Calculated properties

TiMoS2Se2 (space group Pm, monoclinic) by r²SCAN+rVV10 → DOS near EF (about ±0.4 eV) 0.237 states/eV per atom